Computed values

[DFT-r2SCAN] Pt5Pb3 [Cmmm, no. 65] (remark: without LO-TO splitting): highest zone-center phonon = 142 cm⁻¹
[DFT-r2SCAN] HfTi3Ge2C6 [P3m1, no. 156]: formation energy = -0.1 eV per atom
[PET-MAD-S 1.6+D3(BJ) (machine-learned potential)] ScIn3GaN5 [R3m], -0.75% biaxial strain in the (0001) plane: energy relative to the unstrained cell = 1.479 meV/atom, mean in-plane stress, positive in tension = -2.233 GPa
[DFT (LDA)] KRbTiF4Cl2 [Cm] (remark: doubtful): hole mass (harmonic mean over directions) = 2.959 m_e